First-principles data

Compound; Space group; Method; Mean density of states in a window of roughly ±0.2 eV centred on E_F [states/eV per atom]
Ga3AsTe3; R3m; BLYP; 0.267